DFT results

Crystal & Symmetry & Method & Remark & Result \\
\hline
ScHfZr2N & P4/mmm & PET-MAD-S 1.6 (machine-learned potential) & - & lowest zone-centre optic mode frequency (negative when imaginary) 135.9 1/cm \\
LaIrAl & P-62m & DFT-PBEsol & without LO-TO splitting & highest Γ-point phonon frequency 320 1/cm \\
Sr2H4Se3S & Cm & CAM-B3LYP & doubtful: it includes the strain energy of another functional's geometry & mixing energy relative to SrH2S2 and SrH2Se2 in the P-3m1 structure 1.367 meV atom⁻¹ \\
ScAsSe & I4/mmm & DFT-HSE06 & - & formation energy from the elements -1.37 eV atom⁻¹ \\